Simulation summary

crystal	symmetry	theory	average volume per atom [Å^3/atom]
HfZrN2Se	C2/m	r²SCAN+D3(BJ)+SOC	15.0